{"compound": "amorphous In-Ga-Zn oxide (In:Ga:Zn = 2:3:1)", "system": "O atom (bonded to 2 In, 1 Ga and 1 Zn; 2.83 Å from the defect) at interstitial H (charge -1; as H on metal; nearest metals Zn at 1.6 Å, Zn at 1.8 Å, In at 2.6 Å, Ga at 3.1 Å and Ga at 3.4 Å)", "method": "DFT-r2SCAN", "remark": "such values missed their lab check; a learned potential made the glass; usually not the lowest form at this charge; includes a lasting rearrangement of the glass", "quadrupole coupling C_Q of ¹⁷O [MHz]": -1.85, "field-gradient asymmetry η": 0.75}